Simulation summary

According to BEEF-vdW, Ni on the Pd site (Ni_Pd) (4-fold site) in orthorhombic Sr₂Pd₃ZnSi₄ in C222, No. 21 (sublattice concentration 1/9) has an average DOS within approximately ±0.4 eV of the Fermi level of 0.422 states/eV per atom. At the r²SCAN level, hexagonal Ba₃Sr₃Ca(0001) in P6₃/m, No. 176 (3.4 Å thick) shows a computed bandgap of 0.00 eV. At the r²SCAN level, a neutral In vacancy in TiVInC in P63mc (32-atom cell) shows a spin polarization near the Fermi level of 11.14 % and a maximum local spin moment of 0.863 μB. At the HSE06 level, hexagonal Ca₃MnGa₃Ge₂(10-10) in P-62m, No. 189 (12.0 Å thick) shows a total magnetic moment per atom of 0.46 μB/atom. According to PBEsol, monoclinic ScInLa₂Se₆ in Pm, No. 6 has an effective mass of electrons of 0.31 m_0. According to MACE-MPA-0 (machine-learned potential), Mo on the Ti site (Mo_Ti) (next to 12 Nb and 2 Ti) in orthorhombic Ti₃Nb₁₃ in Amm2, No. 38 (sublattice concentration 1/6) has a substitution energy of -0.42 eV. According to MACE-MPA-0 (machine-learned potential), rhombohedral LaYPS(11-20) in R3m, No. 160 (8.1 Å thick) has a specific surface energy of 1.12 J/m2. According to PBEsol, Sn on the Se site (Sn_Se) in chalcopyrite copper aluminum diselenide (sublattice concentration 1/16) (remark: doubtful) has a net magnetic moment of the simulation cell (spin only) of 0.220 μB and a maximum local spin moment of 0.036 μB.